[MS2] K4Pt2TeSe3 [Cm] (remark: doubtful: it includes the strain energy of another functional's geometry): energy of mixing from K2PtTe2 and K2PtSe2 in the Immm structure = 10.76 meV/atom